Calculated properties

With PET-OMat-S+D3(BJ) (machine-learned potential), we obtain for Ga<sub>5</sub>Al<sub>3</sub>As<sub>2</sub>Sb<sub>6</sub> in Pm (+2.4% uniaxial strain along [010], other dimensions held) an E<sub>strained</sub> − E<sub>unstrained</sub> of 4.552 meV atom⁻¹ and a σ (uniaxial, tension positive) of 2.162 GPa.